- V2CGe MAX phase: PBEsol electronic DOS in a window of about ±0.4 eV centered on the Fermi energy 0.663 states/eV per atom
- PdGa in Pm-3m: MS2 electronic DOS in a window of about ±0.4 eV centered on the Fermi energy 0.351 states/eV per atom